{"compound": "Ga2AlInSb4", "space_group": "Pmm2", "method": "GGA-PBE", "longest Ga–X distance (X = first-shell neighbor) [Å]": 2.725}